Calculated properties

When Al5 Co1 Nb1 Ru5 in I-4m2 is calculated with DFT (r2SCAN), the heat of formation is -0.7 eV/atom.
When In4Sb3Se in Cmmm is calculated with DFT (r2SCAN), the heat of formation is -0.2 eV/atom.